DFT results

| formula | symmetry | system | theory | remark | result |
|---|---|---|---|---|---|
| cubic Ni1 Ru1 | Pm-3m | - | DFT-LDA | - | formation energy 0.29 eV per atom |
| trigonal C4 Hf1 Si1 Ti2 | P3m1 | - | PET-OMAD-S (machine-learned potential) | - | elastic constant C44 34.30 GPa; Poisson's ratio (Hill average) 0.381; longitudinal speed of sound in a polycrystal 6.194 km/s; transverse speed of sound in a polycrystal 2.717 km/s; elastic Debye temperature 389.7 K |
| orthorhombic Cu1 O2 Pb1 | Cmmm | - | SevenNet-l3i5 (machine-learned potential) | - | volume 14.3 Å³ per atom |
| orthorhombic carbon disulfide | Pbcn | - | DD-r2SCANH | - | calculated band gap 5.68 eV |
| tetragonal Al1 O1 Sb1 Zn1 | P4/nmm | - | DFT (PBEsol) | - | density of states within about 0.2 eV of the Fermi level 0.354 states/eV per atom |
| La2V2C3 | C2/m | on the lattice of La2Cr2C3 | DFT-LDA | - | calculated band gap 0.00 eV |
| cubic sodium uranate(V) | Pm-3m | - | DFT-LDA | - | magnetic moment 0.20 μB per atom |
| orthorhombic Co1 Ir1 Ni2 Si4 | Pmm2 | - | OFR2 | - | magnetic moment 0.04 μB per atom |
| hexagonal B2 Ce1 Mn3 | P6/mmm | - | PET-OMat-S (machine-learned potential) | - | volume 11.8 Å³ per atom |
| orthorhombic Al2 Cu4 Ni1 Ti1 | Pmmm | under biaxial strain of +1% in the (010) plane | r2SCAN+rVV10 | - | calculated band gap 0.00 eV |
| ZnNi2Br6 | P-31m | on the lattice of CdNi2Br6 | HLE16 | - | magnetic moment 0.44 μB per atom |
| monoclinic Cs1 O3 Ru1 | P2_1/c | - | DFT (PBEsol) | not the ground state; without LO-TO splitting | highest zone-center phonon 859 cm⁻¹ |
| orthorhombic ordered Sc2Si0.5Ge0.5S | Cmmm | - | OFR2 | - | density of states within about 0.2 eV of the Fermi level 0.216 states/eV per atom |
| TaW2ReS8 | Cm | +2% uniaxial strain along [001] | DFT-LDA | - | density of states within about 0.4 eV of the Fermi level 0.363 states/eV per atom |
| ScTaFeGe2 | C2/m | - | DFT (PBEsol) | without LO-TO splitting | highest zone-center phonon 362 cm⁻¹ |
| Ba2GaTaO6 | Fm-3m | - | RPA@r2SCAN | - | formation energy -3.04 eV per atom |